First-principles data

* MnO8Sb2Sn in Cmmm, #65: r²SCAN (remark: not the ground state) ΔH_f -1.71 eV atom⁻¹
* Mn6PdRu in Pm-3, #200: GGA-PBEsol (remark: not the ground state) ΔH_f 0.16 eV atom⁻¹
* rock-salt mercuric selenide, starting from the I4/mmm structure: MS2 ΔH_f -0.10 eV atom⁻¹ [experiment: HgSe (α, F-43m): formation enthalpy = -57 kJ/mol (298.15 K, third-law evaluation, uncertainty 20, torsion-effusion vapour pressure)]
* Mo3TaW2 in I4/mmm, #139: HSE ΔH_f -0.12 eV atom⁻¹